{"formula": "BaCuSF", "sg": "P4/nmm", "case": "(102) surface", "xc": "r2SCAN+rVV10", "surface formation energy [J/m²]": 0.62}
{"formula": "SrNi3Ge2", "sg": "P63/mmc", "case": "(0001) surface, no spin", "xc": "r2SCAN", "surface formation energy [J/m²]": 1.19}
{"formula": "(110)-oriented Cs12Hg12InSb11Se36 surface", "sg": "Cm", "xc": "r2SCAN", "remark": "perhaps lowered by a distortion", "surface formation energy [J/m²]": 0.20}
{"formula": "(001)-oriented Li2AgSn2 surface", "sg": "I41/amd", "xc": "r2SCAN+rVV10", "surface formation energy [J/m²]": 0.84}
{"formula": "(10-1)-oriented SrCaMgWO6 surface", "sg": "Pc", "xc": "r2SCAN", "surface formation energy [J/m²]": 1.34}
{"formula": "(10-10)-oriented Ti2SnC MAX phase surface", "xc": "r2SCAN", "surface formation energy [J/m²]": 1.56}
{"formula": "(001)-oriented Ca2CrO4 surface", "sg": "Pbca", "xc": "r2SCAN+U", "surface formation energy [J/m²]": 0.91}
{"formula": "Zr5Pb3B", "sg": "P63/mcm", "case": "(0001) surface", "xc": "r2SCAN", "surface formation energy [J/m²]": 1.47}
{"formula": "C40 TaSi2", "sg": "P6422", "case": "(11-22) surface", "xc": "r2SCAN", "surface formation energy [J/m²]": 2.29}
{"formula": "(01-18)-oriented HgCdSeS surface", "sg": "R3m", "xc": "r2SCAN+rVV10", "surface formation energy [J/m²]": 0.41}
{"formula": "In2SbSe", "sg": "P4/mmm", "case": "(110) surface", "xc": "r2SCAN", "surface formation energy [J/m²]": 0.27}
{"formula": "(001)-oriented Zn16Se15I surface", "sg": "Cm", "xc": "r2SCAN", "surface formation energy [J/m²]": 0.26}
{"formula": "(221)-oriented L12-ordered NiPd3 surface", "xc": "r2SCAN", "surface formation energy [J/m²]": 1.66}
{"formula": "(102)-oriented Ag2CuAsSe4 surface", "sg": "I-42m", "xc": "r2SCAN+rVV10", "surface formation energy [J/m²]": 0.35}
{"formula": "AgAlS2", "sg": "P3m1", "case": "(20-21) surface", "xc": "r2SCAN", "surface formation energy [J/m²]": 0.40}
{"formula": "wurtzite AlAs", "sg": "P63mc", "case": "(10-13) surface", "xc": "r2SCAN+rVV10", "surface formation energy [J/m²]": 1.09}